DFT results

compound	case	functional	remark	¹⁷O NMR quadrupolar coupling parameter C_Q [MHz]
a-InGaZnO4 cooled at a rate of 3 × 10¹² K/s	O atom (bonded to 3 In and 1 Ga at 1.97 to 2.31 Å), quenched, defect-free, sample ID 2	r2SCAN with semicore states	such values missed their lab check; a learned potential made the glass	-2.27